InBiSe2 (Cm) / r²SCAN / energy relative to the R3m ordering with 40% unlike pairs: -6.890 meV/atom
ZrTeFI (R3m, No. 160), ordered, space group R3m, 55% unlike pairs / LDA (remark: doubtful: it includes the strain energy of another functional's geometry) / energy relative to the R3m ordering with 40% unlike pairs: 7.662 meV/atom